Calculated properties

amorphous InGaZnO4 of low density (4.75 g/cm³), O atom (bonded to 1 In and 2 Ga at 1.83 to 2.23 Å), defect-free, quenched sample 6
functional: r2SCAN
remark: such values missed their lab check; a learned potential made the glass
C_Q(¹⁷O): 5.57 MHz
quadrupolar asymmetry parameter ηQ: 0.34